Computed values

Crystal & Symmetry & Functional & Minimum first-shell coordination distance d$_{min}$ of N [angstrom] & Longest N–X distance (X = first-shell neighbor) [angstrom] \\
\hline
nitrogen & C2/c & rev-vdW-DF2 & 1.109 & 1.109 \\